First-principles data

With r2SCAN+rVV10, we obtain for Tl3RbCl2F2 (R-3m) a total magnetic moment per atom of 0.00 Bohr magnetons per atom.
With r2SCAN+rVV10, we obtain for β-plumbous fluoride a total magnetic moment per atom of 0.00 Bohr magnetons per atom.
With r2SCAN, we obtain for TaGaYBaN3 (P21/m) a total magnetic moment per atom of 0.00 Bohr magnetons per atom.
Calculations on the magnesium hafnium nitride Mg4Hf3N7 (R3) with r2SCAN yield a total magnetic moment per atom of 0.00 Bohr magnetons per atom.
Calculations on the Ta-Zn compound Ta5Zn (P21/m) with r2SCAN yield a total magnetic moment per atom of 0.00 Bohr magnetons per atom.
With r2SCAN, we obtain for the cadmium gallium aluminum nitride CdGa32Al3N36 (P3m1) (remark: the magnetic order is undecided) a total magnetic moment per atom of 0.01 Bohr magnetons per atom.
With r2SCAN, we obtain for AlZr2GeSi2 (Amm2) a total magnetic moment per atom of 0.00 Bohr magnetons per atom.
Calculations on the Pt-Zn compound Pt8Zn (R-3) with r2SCAN yield a total magnetic moment per atom of 0.00 Bohr magnetons per atom.